* BaIrIn5 [P4/mmm]: DFT-r2SCAN net magnetic moment 0.0 μB/atom
* CoRh₂H₈ [P4/mmm]: DFT-r2SCAN volume 6 Å³/atom
* RbB₂F₇ [P1]: DFT-r2SCAN density 2.67 g/cm³, cohesive energy 5.08 eV/atom
* Sn2SbTe2 [I4/m]: r2SCAN, from the optical spectrum plasma energy of the free electrons 1.52 eV
* Ce2RuN4 [I4/mmm]: DFT-r2SCAN formation energy -1.0 eV/atom
* ThOsPO [P4/nmm]: PBEsol, at 300 K with vibrations volume at 300 K with vibrations by PBEsol 16.04 Å³ per atom
* LuAuH [P-6m2]: DFT-r2SCAN density 12.63 g/cm³, energy above competing phases 263 meV/atom, cohesive energy 3.94 eV/atom, states at Fermi level 0.45 per eV per atom
* Ho₂SeS₂ [Immm]: derived from HSE06 and from r2SCAN's bands with HSE06's correction to the gap (with spin-orbit coupling) (remark: 4f levels left out) computed band gap with spin-orbit coupling 2.56 eV